First-principles data

vdW-DF2 gives the (110) surface plane of NbV4W5 (#123) (film thickness 6.5 Å) (remark: doubtful) a mean density of states in a window of roughly ±0.2 eV centred on EF of 1.143 states/eV per atom.